{"formula": "monoclinic ZrO2", "sg": "P21/c", "case": "Cl on O's site next to Sc on Zr's site, charge -1, spin 1/2, on the O site with 3 Zr at a mean 2.09 Å, about C1 symmetry, nucleus: Zr with 6 O at 2.11 to 2.28 Å and 1 Cl at 2.44 Å, with the most spin", "xc": "HSE06", "net spin on the atom (in its Voronoi cell) [electrons]": 0.379, "net s spin on the atom (in its PAW sphere) [electrons]": 0.030, "net d spin on the atom (in its PAW sphere) [electrons]": 0.280}
{"formula": "monoclinic HfO2", "sg": "P21/c", "case": "C substitutional on O next to an Y substitutional on Hf, charge 0, spin 1/2, on the O site with 3 Hf at a mean 2.08 Å, about C1 symmetry, nucleus: C with 1 O at 1.47 Å, 2 Hf at 2.14 to 2.23 Å and 1 Y at 2.83 Å, part of the defect and with the most spin", "xc": "r2SCAN on HSE06 geometries", "net spin on the atom (in its Voronoi cell) [electrons]": 0.717}
{"formula": "4H-SiC", "sg": "P63mc", "case": "vanadium (V, which isn't a vacancy) on Si's site next to a vacancy of C, 4H polytype, charge 0, spin 1/2, on the hexagonal site of C and the hexagonal site of Si, about Cs symmetry, nucleus: Si with 4 C at 1.87 to 1.89 Å, 5.17 Å from the atom with the most spin, mean of 2 alike", "xc": "PBEsol on HSE06 geometries", "net spin on the atom (in its Voronoi cell) [electrons]": -0.003}
{"formula": "zinc-blende SiGe", "case": "interstitial Mn, an ordered alloy, charge +1, spin 2, about C3v symmetry, nucleus: Si with 4 Ge at 2.39 to 2.46 Å and 1 Mn at 2.52 Å, 2.52 Å from the atom with the most spin, mean of 3 alike", "xc": "DD-PBE0 on HSE06 geometries", "net spin on the atom (in its Voronoi cell) [electrons]": 0.044}
{"formula": "hexagonal La2O3", "sg": "P-3m1", "case": "Ge on La's site, charge -2, spin 1/2, about C1 symmetry, nucleus: La with 7 O at 2.33 to 3.15 Å, 3.71 Å from the atom with the most spin", "xc": "r2SCAN on HSE06 geometries", "remark": "this charge is never the stable one", "net spin on the atom (in its Voronoi cell) [electrons]": 0.037}
{"formula": "HfZrO4", "sg": "Pc", "case": "Mg substitutional on Hf next to a W substitutional on Hf, polar orthorhombic phase, Hf and Zr in alternate (001) planes, charge +1, spin 1/2, about C1 symmetry, nucleus: Hf with 7 O at 2.02 to 2.28 Å, 2.28 Å from the atom with the most spin", "xc": "DD-PBE0 on HSE06 geometries", "net spin on the atom (in its Voronoi cell) [electrons]": -0.011}
{"formula": "diamond-cubic Ge", "case": "Ru on a lattice site, at the measured lattice, charge -1, spin 1/2, about C3v symmetry, nucleus: Ge with 4 Ge at 2.44 to 2.45 Å, 6.1 Å from the atom with the most spin, mean of 3 alike", "xc": "DD-PBE0 on HSE06 geometries", "remark": "sensitive to the k-mesh", "net spin on the atom (in its Voronoi cell) [electrons]": 0.015}
{"formula": "beta-Si3N4", "sg": "P63/m", "case": "Bi on Si's site, charge 0, spin 1/2, about Cs symmetry, nucleus: Bi with 4 N at 2.09 to 2.11 Å, part of the defect, 2.11 Å from the atom with the most spin", "xc": "PBEsol on HSE06 geometries", "remark": "this charge is never the stable one", "net spin on the atom (in its Voronoi cell) [electrons]": 0.208}
{"formula": "zinc-blende InP", "sg": "F-43m", "case": "Cd substitutional on In next to a Cd substitutional on In, charge -1, spin 1/2, about C2v symmetry, nucleus: In with 4 P at 2.52 to 2.57 Å, 2.52 Å from the atom with the most spin, mean of 2 alike", "xc": "PBEsol on HSE06 geometries", "remark": "probably depends on the cell's size", "net spin on the atom (in its Voronoi cell) [electrons]": 0.000}